Calculated properties

γ-MoC, +2% biaxial strain in the (0001) plane
functional: HSE06
lowest optical-branch frequency at the BZ center (negative for an imaginary mode): 519.9 cm-1

Ba2LaRuO6 (space group R-3), -1% uniaxial strain along [11-20]
functional: HSE06
remark: not the ground state
lowest optical-branch frequency at the BZ center (negative for an imaginary mode): 46.42 cm-1

Ru3Pt2Ni (space group P4/mmm), +1.5% biaxial strain in the (100) plane, other dimensions held
functional: HSE06
lowest optical-branch frequency at the BZ center (negative for an imaginary mode): 85.60 cm-1

RhPtAl2 (space group Pmmm)
functional: HSE06
lowest optical-branch frequency at the BZ center (negative for an imaginary mode): 97.83 cm-1

HfZrO4 (space group Pmmn)
functional: r2SCAN
lowest optical-branch frequency at the BZ center (negative for an imaginary mode): 29.97 cm-1
direction-averaged lattice contribution to the thermal conductivity at 300 K: 3.292 W/(m K)
average lattice thermal conductivity of the isotopically pure crystal at 300 K: 3.296 W/(m K)

MgAuZn2Se4 (space group I-42m), +2.4% biaxial strain in the (001) plane
functional: HSE06
lowest optical-branch frequency at the BZ center (negative for an imaginary mode): 39.47 cm-1

CrAs2 (space group P-6m2)
functional: LDA
lowest optical-branch frequency at the BZ center (negative for an imaginary mode): 171.9 cm-1

ScCo2Sn (space group Fm-3m), -1.5% biaxial strain in the (001) plane
functional: PET-OMat-S (machine-learned potential)
lowest optical-branch frequency at the BZ center (negative for an imaginary mode): 183.1 cm-1

In3AlAs3Bi (space group R3m)
functional: PET-MAD-S 1.6 (machine-learned potential)
remark: metallic, and in good metals electrons carry most of the heat; the lattice part leaves out scattering by electrons, so may be too high
lowest optical-branch frequency at the BZ center (negative for an imaginary mode): 28.64 cm-1
direction-averaged lattice contribution to the thermal conductivity at 300 K: 5.727 W/(m K)
κL perpendicular to c at 300 K: 6.975 W/(m K)
average lattice thermal conductivity of the isotopically pure crystal at 300 K: 5.731 W/(m K)

Na2SrPbI6 (space group R3)
functional: PET-OMat-S (machine-learned potential)
lowest optical-branch frequency at the BZ center (negative for an imaginary mode): 32.99 cm-1

Ru2Al3 (space group I4/mmm), -1.5% biaxial strain in the (110) plane
functional: PET-MAD-S 1.6 (machine-learned potential)
lowest optical-branch frequency at the BZ center (negative for an imaginary mode): 148.8 cm-1

Ni5Ag (space group P4/mmm)
functional: PBEsol
lowest optical-branch frequency at the BZ center (negative for an imaginary mode): 90.19 cm-1

Pb3SnS4 (space group R-3m), -1.2% biaxial strain in the (0001) plane
functional: r2SCAN
lowest optical-branch frequency at the BZ center (negative for an imaginary mode): -27.56 cm-1

Nb3TiRh2 (space group P4mm)
functional: PBEsol
lowest optical-branch frequency at the BZ center (negative for an imaginary mode): 66.57 cm-1

Sr6Ca2N4Se (space group R3m), +1.6% biaxial strain in the (0001) plane, other dimensions held
functional: r2SCAN
lowest optical-branch frequency at the BZ center (negative for an imaginary mode): 61.90 cm-1

ordered Sn0.2Si0.3Ge0.5 (space group R3m), +2.25% shear strain between [0001] and [1-100]
functional: PET-OMAD-S (machine-learned potential)
lowest optical-branch frequency at the BZ center (negative for an imaginary mode): 31.46 cm-1